Simulation summary

formula & space group & case & functional & remark & result \\
\hline
molybdenum monocarbide & #187 & hydrogen hopping between interstitial positions, tunneling neglected, along the fastest direction [001], p(H$_2$) = 1 bar, assuming a dilute solution and no compound formation & r2SCAN + harmonic transition-state theory & not checked against measurements; the barrier along one axis is at rougher settings; one hop wasn't confirmed by a DFT saddle, so a barrier may be higher & log10 permeability in atoms/(m·s) at 100 °C 4.9; log10 permeability in atoms/(m·s) at 400 °C 11.4; log10 permeability in atoms/(m·s) at 800 °C 14.4 \\
Mo3Al & Pm-3n & Cl migration by the interstitial mechanism, under 1 bar each of HCl and H2, as if the solution stayed dilute and no compound formed & RPBE + harmonic transition-state theory on rescaled r2SCAN geometries and vibrations & not checked against measurements & log10 permeability in atoms/(m·s) at 100 °C -86.5; log10 permeability in atoms/(m·s) at 400 °C -40.3; log10 permeability in atoms/(m·s) at 800 °C -18.9 \\
titanium monosilicide & #62 & nitrogen hopping between interstitial positions, parallel to [010], where diffusion is fastest, NH$_3$ and H$_2$ partial pressures of 1 bar each, dilute-solution approximation, ignoring compound formation & PBEsol + harmonic transition-state theory on rescaled r2SCAN geometries and vibrations & not checked against measurements & log10 permeability in atoms/(m·s) at 100 °C -7.6; log10 permeability in atoms/(m·s) at 400 °C 6.3; log10 permeability in atoms/(m·s) at 800 °C 13.0 \\
copper & #225 & carbon hopping between interstitial positions, CH$_4$ and H$_2$ partial pressures of 1 bar each, dilute-solution approximation, compound formation neglected & RPBE + harmonic transition-state theory on rescaled r2SCAN geometries and vibrations & the same calculation in r2SCAN missed its lab check on diffusivities & log10 permeability in atoms/(m·s) at 100 °C -34.4; log10 permeability in atoms/(m·s) at 400 °C -6.3; log10 permeability in atoms/(m·s) at 800 °C 6.9 \\
cobalt aluminide & #221 & fluorine hopping between interstitial positions, HF and H$_2$ partial pressures of 1 bar each, dilute-solution approximation, compound formation neglected & r2SCAN + harmonic transition-state theory & not checked against measurements; run without spin, though r2SCAN would give the crystal moments & log10 permeability in atoms/(m·s) at 100 °C -41.9; log10 permeability in atoms/(m·s) at 400 °C -15.2; log10 permeability in atoms/(m·s) at 800 °C -2.8 \\
tantalum nitride & #187 & fluorine hopping between interstitial positions, parallel to [001], where diffusion is fastest, HF and H$_2$ partial pressures of 1 bar each, dilute-solution approximation, ignoring compound formation & PBEsol + harmonic transition-state theory on rescaled r2SCAN geometries and vibrations & not checked against measurements; a lower path may have been missed & log10 permeability in atoms/(m·s) at 100 °C -80.8; log10 permeability in atoms/(m·s) at 400 °C -37.0; log10 permeability in atoms/(m·s) at 800 °C -16.6 \\
purple plague & #225 & hydrogen hopping between interstitial positions, H$_2$ pressure of 1 bar, dilute-solution approximation, neglecting tunneling and compound formation & PBEsol + harmonic transition-state theory on rescaled r2SCAN geometries and vibrations & not checked against measurements; rough, as the barrier is comparable to kT & log10 permeability in atoms/(m·s) at 100 °C 5.8; log10 permeability in atoms/(m·s) at 400 °C 11.7; log10 permeability in atoms/(m·s) at 800 °C 14.4 \\
copper dialuminide & #140 & fluorine hopping between interstitial positions, parallel to [001] (fastest direction), F$_2$ pressure of 1 bar, dilute-solution approximation, ignoring compound precipitation & r2SCAN + harmonic transition-state theory & not checked against measurements; beyond the dilute limit, so only a formal value & log10 permeability in atoms/(m·s) at 100 °C 56.9; log10 permeability in atoms/(m·s) at 400 °C 39.6; log10 permeability in atoms/(m·s) at 800 °C 31.7 \\
hafnium & #194 & oxygen hopping between interstitial positions, approximately isotropic, value for the fastest direction, O$_2$ gas at 1 bar, hypothetical dilute solid solution with no compound phases & RPBE + harmonic transition-state theory on rescaled r2SCAN geometries and vibrations & the same calculation in r2SCAN missed its lab check on diffusivities; beyond the dilute limit, so only a formal value & log10 permeability in atoms/(m·s) at 100 °C 59.6; log10 permeability in atoms/(m·s) at 400 °C 41.0; log10 permeability in atoms/(m·s) at 800 °C 32.5 \\
iron & #229 & nitrogen hopping between interstitial positions, FM, p(N$_2$) = 1 bar, dilute-solution approximation, compound formation neglected & r2SCAN + harmonic transition-state theory on rescaled RPBE geometries and vibrations & the same calculation in RPBE missed its lab check on diffusivities; this functional tends to overestimate metals' moments & log10 permeability in atoms/(m·s) at 800 °C 15.1 \\
IrAl & Pm-3m & F migration by the interstitial mechanism, under 1 bar each of HF and H2, as if the solution stayed dilute and no compound formed & r2SCAN+rVV10 + harmonic transition-state theory on rescaled r2SCAN geometries and vibrations & not checked against measurements; the real crystal is probably full of vacancies, unlike this ideal one & log10 permeability in atoms/(m·s) at 100 °C -52.0; log10 permeability in atoms/(m·s) at 400 °C -20.9; log10 permeability in atoms/(m·s) at 800 °C -6.3 \\
rhodium metal & #225 & phosphorus hopping between interstitial positions, p(P2) = 1 bar, dilute-solution approximation, compound formation neglected & r2SCAN + harmonic transition-state theory & not checked against measurements; the small cell strains the saddle, raising its energy & log10 permeability in atoms/(m·s) at 100 °C -8.4; log10 permeability in atoms/(m·s) at 400 °C 3.2; log10 permeability in atoms/(m·s) at 800 °C 8.6 \\